Calculated properties

When MgZn3S4 (space group C2) is calculated with r²SCAN, the ΔHf is -0.98 eV/atom.
When Zn3NiS5 (space group Pmn21, #31) is calculated with r2SCAN+rVV10, the ΔHf is -0.77 eV/atom.
We ran GGA-PBEsol on ZrTi2Rh (space group Cmcm, #63) and found that its ΔHf is -0.37 eV/atom.
We ran r²SCAN on Sn4C (space group P-3m1) and found that its ΔHf is 0.05 eV/atom.
When NiIn4C2 (space group P21/m) is calculated with r²SCAN, the ΔHf is -0.03 eV/atom.
When NaFe3O5 (space group F23, #196) is calculated with r2SCAN+U, the ΔHf is -1.59 eV/atom.
When Nb2Mn2Si (space group C2/m, #12) is calculated with r²SCAN, the ΔHf is -0.36 eV/atom.
We ran r²SCAN on NiAl2 (space group Fm-3m, #225) and found that its ΔHf is -0.45 eV/atom.
We ran r²SCAN on Sr3Mo2Al3 (space group Pmmn) and found that its ΔHf is -0.16 eV/atom.
We ran r²SCAN on Sn5C (space group R-3m, #166) and found that its ΔHf is 0.29 eV/atom.
When NdFeTe3 (space group P-1, #2) is calculated with r2SCAN+rVV10, the ΔHf is -0.89 eV/atom.
When NiPd2Zn (space group P4/mmm) is calculated with r²SCAN, the ΔHf is -0.29 eV/atom.
We ran r2SCAN+rVV10 on Cs2TlNiICl5 (space group I4/mmm, #139) and found that its ΔHf is -1.48 eV/atom.
We ran r2SCAN+rVV10 on Y2ZrN2S2 (space group Cmce) and found that its ΔHf is -2.12 eV/atom.
When Co3ZrO5 (space group P63mc, #186) is calculated with r2SCAN+U, the ΔHf is -2.02 eV/atom.
We ran r²SCAN on NiSi2O6 (space group P42/mnm, #136) and found that its ΔHf is -2.18 eV/atom.
We ran r²SCAN on Ba2PF (space group P21/c, #14) and found that its ΔHf is -2.34 eV/atom.
When Sc3Sn4B (space group P-1) is calculated with r²SCAN, the ΔHf is -0.52 eV/atom.
When Zn2WO5 (space group C2221) is calculated with r²SCAN, the ΔHf is -1.94 eV/atom.
We ran r2SCAN+rVV10 on BeGaSiP3 (space group R3m) and found that its ΔHf is -0.34 eV/atom.
When Ta3Pt4C (space group P4/nmm, #129) is calculated with r²SCAN, the ΔHf is -0.72 eV/atom.
We ran r²SCAN on SrSb2Te4 (space group P21/m, #11) and found that its ΔHf is -0.60 eV/atom.
We ran r²SCAN on trizinc dinitride (space group R-3m, #166) and found that its ΔHf is 0.08 eV/atom. Experiment gives Zn3N2 (cubic, Ia-3) a formation enthalpy of -23 kJ/mol.
We ran r2SCAN+rVV10 on GeV2O7 (space group Pnma, #62) and found that its ΔHf is -2.29 eV/atom.
When Ba7ScHf6O20(OH) (space group P1) is calculated with r²SCAN, the ΔHf is -3.52 eV/atom.
When ordered CuIn0.5Ga0.25Al0.25S2 (space group P-4, #81) is calculated with r²SCAN, the ΔHf is -0.74 eV/atom.
When ScSn2Bi3 (space group P3m1) is calculated with r2SCAN+rVV10, the ΔHf is -0.25 eV/atom.
We ran r²SCAN on LaHfNbO5 (space group P3, #143) and found that its ΔHf is -3.36 eV/atom.
We ran r2SCAN+rVV10 on Ga2Ge3Bi5 (space group P1) and found that its ΔHf is 0.07 eV/atom.
We ran r²SCAN on MgInSi (space group P-3m1) and found that its ΔHf is 0.00 eV/atom.
When CuFeTaO4F2 (space group Pna21, #33) is calculated with r2SCAN+U, the ΔHf is -2.33 eV/atom.
When Ag2ZnIn (space group Pmmn, #59) is calculated with r2SCAN+rVV10, the ΔHf is -0.03 eV/atom.